First-principles data

compound	space group	theory	orbital-resolved DOS at E_F for Y 4d (eV⁻¹ per Y atom)	orbital-resolved DOS at E_F for Cu 3d (eV⁻¹ per Cu atom)	orbital-resolved DOS at E_F for Ge 4s (eV⁻¹ per Ge atom)	orbital-resolved DOS at E_F for Ge 4p (eV⁻¹ per Ge atom)	orbital-resolved DOS at E_F for Si 3p (eV⁻¹ per Si atom)
ordered YCuGe₀.₅Si₀.₅	P6̄m2	r2SCAN meta-GGA	0.69	0.068	0.004	0.15	0.13